HSE06 run on Na2PdBr6 (R-3) finished: computed energy gap = 1.72 eV
r2SCAN run on NiMn3Se4 (Pmn21) finished: computed energy gap = 0.47 eV